Calculated properties

formula & space group & method & lead of parallel spins over the best other order [meV per magnetic atom] \\
\hline
Sn4RuFe3Zr3Sc & Pm & r²SCAN & -74 \\